DFT results

| Formula | Space group | Functional | Result |
|---|---|---|---|
| Al2NiHf | No. 63 | r2SCAN | electrons per atom (filled shells, Hf 5d) 3.1; band centre from the Fermi level (filled shells, Hf 5d) -2.68 eV; electrons per atom (filled shells, Ni 3d) 8.9; band centre from the Fermi level (filled shells, Ni 3d) -2.76 eV; electrons per atom (filled shells, Al 3p) 2.4; band centre from the Fermi level (filled shells, Al 3p) -3.73 eV |
| Mn2CoPt8 | C2/m | r2SCAN | electrons per atom (filled shells, Mn 3d) 5.5; band centre from the Fermi level (filled shells, Mn 3d) -3.11 eV; electrons per atom (filled shells, Co 3d) 7.5; band centre from the Fermi level (filled shells, Co 3d) -2.90 eV; electrons per atom (filled shells, Pt 5d) 9.0; band centre from the Fermi level (filled shells, Pt 5d) -3.49 eV |
| GaScO3 | No. 15 | r2SCAN | electrons per atom (filled shells, Sc 3d) 1.1; band centre from the valence band top (filled shells, Sc 3d) -2.66 eV; electrons per atom (filled shells, Ga 4s) 0.5; band centre from the valence band top (filled shells, Ga 4s) -5.51 eV; electrons per atom (filled shells, Ga 4p) 0.7; band centre from the valence band top (filled shells, Ga 4p) -3.36 eV |
| Bi2Pb5Po2S6 | No. 164 | r2SCAN+rVV10 | electrons per atom (filled shells, Pb 6s) 1.9; band centre from the valence band top (filled shells, Pb 6s) -7.38 eV; electrons per atom (filled shells, Pb 6p) 1.5; electrons per atom (filled shells, Bi 6s) 2.0; band centre from the valence band top (filled shells, Bi 6s) -10.57 eV; electrons per atom (filled shells, Bi 6p) 2.5 |